Simulation summary

1. m-HfO2, Y substitutional on Hf complexed with Li at an interstitial site (Y_{Hf}–Li_{i}), ground-state configuration in each charge state: DD-r2SCAN (remark: not checked against measurements) lowest principal value of the elastic dipole (positive if it expands the crystal) (charge 0) 7.3 eV, middle principal value of the elastic dipole (positive if it expands the crystal) (charge 0) 10.5 eV, highest principal value of the elastic dipole (positive if it expands the crystal) (charge 0) 19.4 eV